Calculated properties

| Crystal | Space group | System | Functional | Remark | Result |
|---|---|---|---|---|---|
| Co_6 on clean MgO(100) | - | most stable configuration found, no reaction with the surface | HSE06+D3(BJ)//r2SCAN+rVV10 | the same calculation in r2SCAN+rVV10 missed its lab check | energy gain per atom on clustering of isolated adatoms (positive if clustering is favorable) 0.90 eV; mean adsorption energy per atom relative to free atoms (positive = exothermic) 2.15 eV; energy cost of dividing into two surface-bound clusters with 4 and 2 atoms 2.32 eV |
| Re(0001) with its terrace covered by 1.0 F per nm² | - | etch step *ReF5 + *F → ReF6(g) (the Re is an adatom, and takes F from the terrace), 1.05 nm^2 surface supercell | rev-vdW-DF2//r2SCAN+rVV10 | not checked against measurements; a higher saddle may lie on the way; the open-shell product is less sure | highest overall barrier between any state and a later state, with the desorption step counted 3.04 eV |
| Ru | P63/mmc | in compression along [10-10], other stresses relaxed | r²SCAN | past the first instability in r2SCAN | smallest ruthenium–ruthenium separation at maximum stress between atoms that were neighbours at zero strain 2.52 Å; longest Ru–Ru bond length at peak stress (bonds as defined in the unstrained crystal) 2.92 Å |
| the aqueous half-reaction [Co(CH2N5)(H2O)5]²⁺ + e⁻ ⇌ [Co(CH2N5)(H2O)5]⁺ | - | ligand, in any protonation state: 5-aminotetrazolate | PBE0-D3(BJ)/SMD//B3LYP-D4 with 12 explicit outer waters | the method's mean absolute error on like measurements is 0.19 V; a ligand is largely a radical, so the oxidation state is only formal | E° vs SHE 1.57 V |
| single Cu adatom on Ru(1 ML, pseudomorphic)/Ir(111) | - | - | r2SCAN+rVV10 | this method missed its lab check on metal adatoms; the program warned about an electronic state; the added element's arrangement is assumed | E<sub>ads</sub> (vs. isolated atom, negative = bound) -3.769 eV |
| a-In-Ga-O (cation ratio In:Ga = 1:1) | - | In atom (bonded to 5 O; to 6 O without the defect; 2.49 Å from the defect) at an O vacancy (charge +2; the missing O was bonded to 3 In and 1 Ga; nearest metals In at 2.2 Å, Ga at 2.3 Å, In at 2.5 Å, In at 2.6 Å and Ga at 3.8 Å) | r²SCAN | not checked against measurements; a learned potential made the glass; without the cell's charged background, about 0.2 eV higher per unit of positive charge; with the core hole its sign may differ | initial-state chemical shift of the In 1s binding energy from its mean in the defect-free film 0.10 eV; ΔE<sub>B</sub>(In 1s, initial state) with respect to the same site in the defect-free cell 0.15 eV |
| the aqueous conversion of [Ti(OH)4(H2O)2] (distorted octahedral, singlet) to [Ti(OH)4] (tetrahedral, singlet) | - | balanced by liquid water | PBE0-D3(BJ)/SMD//B3LYP-D4 with no outer waters | not checked against measurements | ΔG⦵ at 25 °C -31.7 kJ/mol |
| amorphous SiO<sub>2</sub> with an OH coverage of 4.1 nm⁻² | - | etch step (*O)3Si(OH) + H2O(g) + H2O(g) → (*O)2Si(OH)2 + *OH + H2O(g) (H2O breaking the Si-O back bond, with a second H2O as the proton's relay), Si site with initial Si–O bond lengths of 1.59, 1.61, 1.64 and 1.65 Å, cell area 1.45 nm² | HSE06-D3(BJ)//r2SCAN+rVV10 | not checked against measurements; a better way to the gas may need less; one patch of a glass that a learned potential made; one site of one small amorphous model; the surface is metastable, as it has a lower form | product desorption energy 0.68 eV |